Calculated properties

an orthorhombic (Pca2_1) Hf0.5Zr0.5O2(001) ferroelectric capacitor with Mo(110) electrodes at zero bias (8 cation planes thick, ordered alloy, bcc Mo strained to fit the film, abrupt single-domain model, polarization counted from cubic fluorite, with V in place of all the outermost cations and 1/2 O added for each outermost cation at its top interface, polarized away from the top interface, planes counted from the interface that the polarization points away from) was studied in r2SCAN+rVV10 (remark: not checked against measurements), where its PDOS of cation plane 1 at the Fermi level equals 2.2 per eV per cation, its PDOS of cation plane 2 at the Fermi level equals 0.046 per eV per cation, its PDOS of cation plane 3 at the Fermi level equals 0.0023 per eV per cation, its PDOS of cation plane 4 at the Fermi level equals 0.00012 per eV per cation, its PDOS of cation plane 5 at the Fermi level equals 5.3e-05 per eV per cation and its PDOS of cation plane 6 at the Fermi level equals 0.00059 per eV per cation.
Within r2SCAN+rVV10, an orthorhombic (Pca2_1) Hf0.5Zr0.5O2(111) ferroelectric capacitor with Ru(0001) electrodes at zero bias (6 cation planes thick, ordered alloy, hcp Ru strained to fit the film, abrupt single-domain model, polarization counted from cubic fluorite, with V in place of all the outermost cations and 1/2 O added for each outermost cation at its top interface, polarized away from the top interface, planes counted from the interface that the polarization points away from) (remark: not checked against measurements) is found to have a PDOS of cation plane 1 at the Fermi level of 1.5 per eV per cation, a PDOS of cation plane 2 at the Fermi level of 0.014 per eV per cation, a PDOS of cation plane 3 at the Fermi level of 0.00064 per eV per cation, a PDOS of cation plane 4 at the Fermi level of 0.00032 per eV per cation, a PDOS of cation plane 5 at the Fermi level of 0.0055 per eV per cation and a PDOS of cation plane 6 at the Fermi level of 0.11 per eV per cation.